{"compound": "Ba3CrO6", "space_group": "Cmc21", "method": "HSE06", "computed E_g [eV]": 2.24}
{"compound": "monoclinic Y(OH)2Cl", "space_group": "P2_1/m", "method": "HSE06", "computed E_g [eV]": 6.20}
{"compound": "monoclinic K2Sr3Br8", "space_group": "C2/m", "method": "GW (G0W0@r2SCAN)", "computed E_g [eV]": 7.49}
{"compound": "GeSiO4", "space_group": "I-4", "method": "HSE06", "computed E_g [eV]": 6.80}
{"compound": "rhombohedral ScFeCo2", "space_group": "R-3m", "method": "r2SCAN", "computed E_g [eV]": 0.00}
{"compound": "tetragonal Ru2Ge3", "space_group": "P-4c2", "method": "HSE06", "computed E_g [eV]": 0.77, "expt.": "band gap = 0.34 eV (tetragonal (high-temperature), high-temperature phase, from resistivity, resistivity vs temperature)"}
{"compound": "orthorhombic Y3Te2", "space_group": "Pnma", "method": "r2SCAN", "computed E_g [eV]": 0.00}
{"compound": "orthorhombic Na2UO4", "space_group": "Pccn", "method": "r2SCAN", "computed E_g [eV]": 2.27}